Calculated properties

When PbSn2C3 (P3m1) (-3% uniaxial strain along [0001]) is calculated with PBE+D3, the theoretical Eg^dir is 0.821 eV.